First-principles data

With r²SCAN+rVV10, we obtain for a freestanding anatase (I41/amd) TiO2 (001) slab with 3 cation layers (bare) (remark: not checked against measurements) a surface stress along the cell's 3.77 Å edge (positive if tensile) of 2.91 N/m, a surface stress perpendicular to the cell's 3.77 Å edge (positive if tensile) of 2.94 N/m and a magnitude of the shear surface stress along the cell's 3.77 Å edge of 0.08 N/m.